Formula, Case, Theory, Remark, Quadrupole coupling C_Q of ¹⁷O [MHz], Field-gradient asymmetry η
a-InGaZnO₄ (cooling rate 3 K/ps), "O atom (bonded to 1 In and 3 Zn; 3.72 Å from the defect) at interstitial H (charge +1; as a hydroxyl; nearest metals Zn at 2.3 Å, Ga at 2.4 Å, In at 2.5 Å, In at 2.8 Å and Zn at 3.0 Å)", r²SCAN, such values missed their lab check; a learned potential made the glass; includes a lasting rearrangement of the glass, -2.84, 0.82